First-principles data

LaAgSeSO8 in P3m1 by DFT-r2SCAN => reflectance at 589 nm 8.156 %, refractive index at 589 nm 1.800, extinction coefficient at 589 nm 0.000, refractive index at 193 nm 1.913, extinction coefficient at 193 nm 0.409
Ni3CuAl4 in Im-3m, Zn atom occupying an Al lattice site, 1 out of 16 by optPBE-vdW => density of states within about 0.4 eV of the Fermi level 0.374 states/eV per atom
Mo3ReS7Te in Pm, neutral missing Mo atom (next to 4 S and 2 Te), 24-atom simulation cell by DFT (LDA) => density of states within about 0.4 eV of the Fermi level 0.545 states/eV per atom, net spin moment of the cell 0.000 μB, largest spin moment on one atom 0.002 μB
NbPt12Al3 in P4/mmm, neutral Pt on the Al site (site 2 of 2), 32-atom simulation cell by DFT-r2SCAN => density of states within about 0.4 eV of the Fermi level 0.579 states/eV per atom
HfTi2SiO8 in P2, neutral missing Ti atom (site 1 of 2), 24-atom simulation cell by DFT-PBEsol => theoretical widest gap near the Fermi level 2.122 eV, theoretical gap between filled and empty levels 0.000 eV
MgSc4C2S in P-6m2 by DFT-PBEsol => density of states within about 0.4 eV of the Fermi level 0.508 states/eV per atom
Ti3MoGe8 in Pm by DFT-r2SCAN => reflectance at 589 nm 47.77 %, refractive index at 589 nm 3.981, extinction coefficient at 589 nm 2.383, refractive index at 193 nm 1.343, extinction coefficient at 193 nm 2.957
FeCo3Ga4 in P4/mmm, Al atom occupying a Ga lattice site (next to 4 Co and 4 Fe), 6.25% Al doping by r2SCAN+rVV10 (remark: doubtful) => density of states within about 0.4 eV of the Fermi level 0.470 states/eV per atom, spin polarisation near the Fermi level -14.79 %, net spin moment of the cell 12.09 μB, largest spin moment on one atom 2.612 μB
NbSi in P213, Ta atom occupying a Nb lattice site, 1 out of 16 by WC (remark: doubtful: it includes the strain energy of another functional's geometry) => substitution energy 0.03 eV
TiP4 in C2/c by DFT-HSE06 => density of states within about 0.4 eV of the Fermi level 0.408 states/eV per atom
V2WSi2, film, in (100) orientation,, ≈10-Å-thick layer with the outermost V substituted by Nb, indices in the ordered crystal's lattice basis by DFT-HSE06 => density of states within about 0.2 eV of the Fermi level 0.411 states/eV per atom
BaCuBi (11-20) surface in P-6m2, 11.6-Å-thick slab by DFT (LDA) (remark: doubtful: it includes the strain energy of another functional's geometry) => surface energy 0.73 J/m²
ScIn2GaN4 in C2/m by DFT-PBEsol => theoretical smallest direct gap 1.298 eV
Y2PTe in R-3m by HSE12s => density of states within about 0.4 eV of the Fermi level 0.322 states/eV per atom
Fe4ZnGa in C2/m, (110) surface, 7.0 Å film by BEEF-vdW (remark: doubtful: it includes the strain energy of another functional's geometry) => surface energy 1.34 J/m²
Ti2Sn3S4Se6 in Cm, nanosheet, number of layers: 1 by HISS => theoretical smallest direct gap 1.653 eV